Simulation summary

Ba3SiO5(110) covered by ZnSnF6(01-12) by r²SCAN+rVV10 → work of separation (WoS) 1.59 J m-2, shortest interfacial contact distance 1.88 Å, interface dipole (ID) 3.33 eV
2L-HfZrSe4 by r²SCAN+rVV10 (remark: this method failed a lab check: work of separation) → reversible work of separation per unit interface area 0.287 J m-2
Sc2O3(110) covered by Ta(110) by r²SCAN+rVV10 (remark: this method failed a lab check: work of separation) → work of separation (WoS) 1.93 J m-2
BaPdS2(110) covered by MgBr2(0001), lattice match 2 by r²SCAN+rVV10 → work of separation (WoS) 0.230 J m-2, shortest interfacial contact distance 3.56 Å, interface dipole (ID) -0.164 eV